DFT results

1. tetragonal rutile tin dioxide, La-for-Sn substitution, defect charge of -1: r²SCAN off-center displacement of La 0.16 Å